Calculated properties

Calculations on N_i-Si_Ga in α-GaN (charge +1, spin 1/2, about Cs symmetry, nucleus: Ga with 4 N at 1.91 to 1.94 Å, 2.6 Å from the atom with the most spin) with r2SCAN on HSE06 geometries (remark: the isotropic part lacks core polarization; in a test radical the isotropic part was over 25% off the all-electron value) yield an A_iso(⁶⁹Ga) of 122 MHz and an anisotropic part (A∥ − a_iso)/2 of the ⁶⁹Ga hyperfine interaction of 17.0 MHz.

Calculations on Va_Ga-As_Ga in zinc-blende GaAs (F-43m) (charge -2, spin 1/2, about Cs symmetry, nucleus: Ga with 4 As at 2.45 to 2.46 Å, 6.11 Å from the atom with the most spin, mean of 2 alike) with DFT-HSE06 (remark: the isotropic part lacks core polarization) yield an A_iso(⁶⁹Ga) of 54.5 MHz and an anisotropic part (A∥ − a_iso)/2 of the ⁶⁹Ga hyperfine interaction of 1.59 MHz.